First-principles data

Compound  Symmetry  Case  Theory  Remark  Result
In4GaP5  Cm  neutral Ga interstitial, 30-atom cell  PW91  doubtful  net spin moment of the cell 0.095 μB; largest spin moment on one atom 0.008 μB
ordered Mg₀.₂₅Cd₀.₅Zn₀.₂₅O  Pm  neutral vacancy on the Cd sublattice (V_{Cd}) (site 2 of 2), supercell of 32 atoms  DFT-PBEsol  -  net spin moment of the cell 1.955 μB; largest spin moment on one atom 0.234 μB
ordered Al₀.₅In₀.₅CuO₂  P3̄m1  neutral vacancy on the Cu sublattice (V_{Cu}), supercell of 32 atoms  PBE+U+D3  doubtful: the moment doesn't fit the electron count, so bands are partly filled on this k-mesh  net spin moment of the cell 0.568 μB; largest spin moment on one atom 0.137 μB
CdZn5S3Se3  P3m1  Sb substituting for S (site 2 of 3), 1 in 9  DFT-PBEsol  doubtful: the moment doesn't fit the electron count, so bands are partly filled on this k-mesh  net spin moment of the cell 0.556 μB; largest spin moment on one atom 0.103 μB
AlGa₂ScO₆  R3  Zr-for-Sc substitution (Zr_{Sc}), on 1 of 4 sublattice sites  DFT-PBE  doubtful  net spin moment of the cell 0.366 μB; largest spin moment on one atom 0.040 μB
Ge3Si3N8  Pm  neutral Ge vacancy (site 2 of 3), 42-atom cell  DFT-PBE  -  net spin moment of the cell 4 μB; largest spin moment on one atom 0.693 μB
Ga₄CdAs₄Se  Cm  neutral Cd-on-Ga antisite defect (Cd_{Ga}) (site 1 of 4), supercell of 30 atoms  DFT-PBEsol  doubtful  net spin moment of the cell 0.000 μB; largest spin moment on one atom 0.000 μB
rock salt rubidium bromide  Fm3̄m  neutral vacancy on the Br sublattice (V_{Br}), supercell of 32 atoms  r2SCANh  doubtful  net spin moment of the cell 1 μB